Computed values

Formula	Case	Functional	Remark	Result
oxygen vacancy with incorporated nitrogen near the interface of amorphous SiO2 on amorphous InGaZnO4, model 2	1.7 Å into the amorphous SiO2 from interface 1	HSE06	one site in one model; this method missed its lab check	Fermi-contact term A_iso for N-14, atom of highest spin density, q = +2 36.1 MHz
O vacancy whose neighbors include 2 N in place of 2 O, near the interface of a-Al2O3 on a-InGaZnO4	0.4 Å into the amorphous Al2O3 from interface 2	HSE06	one site in one model; the defect moves or rebonds away from this site; this method missed its lab check	Fermi-contact term A_iso for N-14, atom of highest spin density, q = +1 25.0 MHz